Computed values

CaMo2O4 (Cm) by r²SCAN+U -> electron density-of-states effective mass 5.6 m₀, electron effective density of states (Nc) at room temperature 3.3e+20 cm⁻³, separation between the lowest conduction band and the next one of the same spin 0.41 eV, absolute energy difference between the majority- and minority-spin conduction band edges 0.33 eV, m_h* 4.5 m₀, m_h* (DOS) 3.1 m₀
CsNaB2F8 (R-3) by r2SCAN -> electron density-of-states effective mass 0.59 m₀, electron effective density of states (Nc) at room temperature 1.1e+19 cm⁻³, energy separation between the two lowest conduction bands 1.93 eV, m_h* 24 m₀, m_h* (DOS) 28 m₀, effective valence band density of states (300 K) 3.7e+21 cm⁻³